Computed values

formula; space group; functional; ΔHf [eV/atom]
rhombohedral MnFe₃Sn₂P₆O₂₄; R3; r2SCAN+U; -2.2
orthorhombic MoCaSr₂N₄; Pmn2₁; r²SCAN; -1.1
cubic UHO; F4̄3m; r²SCAN; -2.0
tetragonal V₄Ti; P4₂/mnm; r²SCAN; 0.1
cubic AlRuNiMn; F4̄3m; r²SCAN; -0.5
hexagonal CrMnN₂; P6₃/mmc; r²SCAN; -0.5
hexagonal AlZnY; P6̄m2; r²SCAN; -0.5
monoclinic V₂NpK₃Se₆; C2/m; r2SCAN+rVV10; -1.4
Ba3Se2S; C2/c; r2SCAN+rVV10; -2.4
monoclinic NbSnYb₂O₆; C2/m; r²SCAN; -2.7
Ca8IrAu2; Cm; r²SCAN; -0.4
monoclinic In₄Au₂Yb; P2₁/m; r²SCAN; -0.5